Simulation summary

With BEEF-vdW, on RPBE's structures, we obtain for the (11-20) surface of Cu2 Ga1 Hf1 (P63/mmc) an OH adsorption energy (BEEF-vdW) of -1.69 eV, an adsorption energy ΔE_Cl calculated with the BEEF-vdW functional of -2.06 eV and a ΔE_Cl* − ΔE_OH* (BEEF-vdW) of -0.37 eV.
Calculations on the (221) surface of Li3 Pd5 (Cmmm) (slab: large) with BEEF-vdW, on RPBE's structures yield an OH adsorption energy (BEEF-vdW) of -0.83 eV.